We ran r2SCAN meta-GGA on CaPbTi₂O₆ (Cmc2₁, No. 36) and found that its calculated density is 6.12 g/cm3, its energy above the convex hull of competing phases is 31 meV atom⁻¹ and its atomisation energy per atom is 6.10 eV/atom.
When CuNbCl₆ (R3, No. 146) is calculated with r2SCAN meta-GGA, the calculated density is 3.07 g/cm3 and the atomisation energy per atom is 3.53 eV/atom.
We ran DFT-LDA on RbAgTa₂O₆ (Fm3̄m, No. 225) and found that its calculated density is 8.74 g/cm3.
When InSbBr6 (C2) is calculated with vdW-DF-cx, the calculated density is 4.53 g/cm3 and the energy above the convex hull of competing phases is 4 meV atom⁻¹.
We ran r2SCAN+rVV10 on Rb₂SnS₂ (Pm, No. 6) and found that its calculated density is 3.41 g/cm3, its energy above the convex hull of competing phases is 179 meV atom⁻¹ and its atomisation energy per atom is 3.22 eV/atom.
When La₃Ga₂AlH₁₈ (P3̄, No. 147) is calculated with r2SCAN meta-GGA, the calculated density is 4.30 g/cm3.
When BaPtIn₃ (I4mm, No. 107) is calculated with r2SCAN meta-GGA, the calculated density is 8.32 g/cm3, the energy above the convex hull of competing phases is 2 meV atom⁻¹, the atomisation energy per atom is 3.67 eV/atom and the total density of states (TDOS) at EF is 0.49 per eV per atom.
We ran r2SCAN+rVV10 on LiSrCuI₄ (Pnma, No. 62) and found that its calculated density is 4.33 g/cm3 and its atomisation energy per atom is 3.14 eV/atom.